- monoclinic Cs2H6TeO6Cl2 (P21/c): DFT-r2SCAN calculated spin-orbit-corrected direct band-gap energy 4.28 eV